When Cs3SO4H [P-43m] is calculated with DFT (r2SCAN), the formation energy per atom is -1.61 eV per atom.